First-principles data

When the aqueous half-reaction [Ir(OH)5(H2O)]⁻ + H⁺ + e⁻ ⇌ [Ir(OH)4(H2O)2]⁻ is calculated with PBE0-D3(BJ)/SMD//B3LYP-D4 with 12 explicit outer waters (remark: the method's mean absolute error on like measurements is 0.19 V), the standard electrode potential vs SHE is 0.63 V.

When the aqueous half-reaction [MoO(OH)(H2O)4]²⁺ + H⁺ + e⁻ ⇌ [MoO(H2O)5]²⁺ is calculated with PBE0-D3(BJ)/SMD//B3LYP-D4 with 12 explicit outer waters (remark: the method's mean absolute error on like measurements is 0.19 V; a structure keeps a stray imaginary mode), the standard electrode potential vs SHE is -0.13 V.